Calculated properties

Sc8P4S3 (C2/m, No. 12); DFT (r2SCAN); rigidity modulus: 65.1 GPa; Young's modulus of elasticity: 159 GPa; Poisson's ratio: 0.22; calculated density: 3.35 g/cm^3; bulk modulus: 94.3 GPa; universal anisotropy index A^U: 0.32
Sn3Ba2Ge2 (C2/m, No. 12); DFT (r2SCAN); rigidity modulus: 20.2 GPa; Young's modulus of elasticity: 51.2 GPa; Poisson's ratio: 0.27; calculated density: 5.83 g/cm^3; bulk modulus: 35.8 GPa; universal anisotropy index A^U: 0.87
In2Pt3PdTe6 (P-3m1, No. 164); r²SCAN+rVV10; rigidity modulus: 28.0 GPa; Young's modulus of elasticity: 72.7 GPa; Poisson's ratio: 0.30; calculated density: 9.50 g/cm^3; bulk modulus: 58.9 GPa; universal anisotropy index A^U: 1.5
PdNiCsF5 (Imma, No. 74); r²SCAN+U; rigidity modulus: 16.5 GPa; Young's modulus of elasticity: 44.6 GPa; Poisson's ratio: 0.35; calculated density: 5.07 g/cm^3; bulk modulus: 41.6 GPa; universal anisotropy index A^U: 4.2
La5Au (P4/mmm); DFT (r2SCAN); rigidity modulus: 17.4 GPa; Young's modulus of elasticity: 44.4 GPa; Poisson's ratio: 0.28; calculated density: 7.13 g/cm^3; bulk modulus: 33.3 GPa; universal anisotropy index A^U: 1.3
W3MoTe6Se2 (P-6m2); r²SCAN+rVV10; rigidity modulus: 33.3 GPa; Young's modulus of elasticity: 79.3 GPa; Poisson's ratio: 0.19; calculated density: 8.94 g/cm^3; bulk modulus: 35.3 GPa; universal anisotropy index A^U: 2.5
Mn2CrV3(PO4)6 (P1); r²SCAN+U; rigidity modulus: 60.9 GPa; Young's modulus of elasticity: 160 GPa; Poisson's ratio: 0.31; calculated density: 3.37 g/cm^3; bulk modulus: 144 GPa; universal anisotropy index A^U: 0.11
In7Ca (Fm-3m, No. 225); DFT (r2SCAN); rigidity modulus: 12.9 GPa; Young's modulus of elasticity: 35.0 GPa; Poisson's ratio: 0.36; calculated density: 6.70 g/cm^3; bulk modulus: 41.9 GPa; universal anisotropy index A^U: 0.05
Ba3Ca12Mg (P4/mmm); DFT (r2SCAN); rigidity modulus: 6.2 GPa; Young's modulus of elasticity: 16.3 GPa; Poisson's ratio: 0.32; calculated density: 2.10 g/cm^3; bulk modulus: 14.7 GPa; universal anisotropy index A^U: 9.4
In3La8 (C2/m, No. 12); DFT (r2SCAN); rigidity modulus: 19.7 GPa; Young's modulus of elasticity: 49.9 GPa; Poisson's ratio: 0.26; calculated density: 6.75 g/cm^3; bulk modulus: 34.1 GPa; universal anisotropy index A^U: 0.87
C10H8CoN14 (C2/c, No. 15); r²SCAN+rVV10; rigidity modulus: 5.6 GPa; Young's modulus of elasticity: 15.6 GPa; Poisson's ratio: 0.39; calculated density: 1.73 g/cm^3; bulk modulus: 21.0 GPa; universal anisotropy index A^U: 4.1
BiPd2Ba2 (Immm, No. 71); r²SCAN+rVV10; rigidity modulus: 19.5 GPa; Young's modulus of elasticity: 52.1 GPa; Poisson's ratio: 0.34; calculated density: 8.20 g/cm^3; bulk modulus: 52.3 GPa; universal anisotropy index A^U: 0.48